With r2SCAN+rVV10, we obtain for (0001)-oriented wurtzite Al0.67Sc0.33N sandwiched between bottom Pt(111) and top Au(111) in short circuit (8 cation planes thick, ordered alloy with zigzag chains of the rarer cation, fcc Pt and fcc Au strained to fit the film, abrupt single-domain model, polarized toward the top interface, planes counted from the interface that the polarization points away from) (remark: not checked against measurements) an average atoms-in-molecules (AIM) charge per cation in cation layer 7 of 2.24 e and an average atoms-in-molecules (AIM) charge per cation in cation layer 8 of 2.20 e.

Calculations on a shorted metal-ferroelectric-metal structure of Pca2_1 Hf0.5Zr0.5O2(001) with Ti-terminated TiN(111) as top and bottom electrodes (8 cation planes thick, ordered alloy, rock-salt TiN strained to fit the film, abrupt single-domain model, polarization counted from cubic fluorite, with Ta in place of the metal of the electrode's first plane at its top interface, polarized toward the top interface, planes counted from the interface that the polarization points away from) with r2SCAN+rVV10 (remark: not checked against measurements) yield an average atoms-in-molecules (AIM) charge per cation in cation layer 7 of 2.66 e and an average atoms-in-molecules (AIM) charge per cation in cation layer 8 of 2.13 e.

With r2SCAN+rVV10, we obtain for a shorted ferroelectric capacitor whose IrO2(110) electrodes meet the P4mm PbTiO3(001) film with their O planes (11 cation planes thick, ending in PbO, rutile IrO2 strained to fit the film, single domain, planes counted from the interface that the polarization points away from) (remark: not checked against measurements; an electrode reconstructed; an interface reacted) an average atoms-in-molecules (AIM) charge per cation in cation layer 7 of 1.43 e, an average atoms-in-molecules (AIM) charge per cation in cation layer 8 of 2.28 e, an average atoms-in-molecules (AIM) charge per cation in cation layer 9 of 1.43 e, an average atoms-in-molecules (AIM) charge per cation in cation layer 10 of 2.28 e and an average atoms-in-molecules (AIM) charge per cation in cation layer 11 of 1.31 e.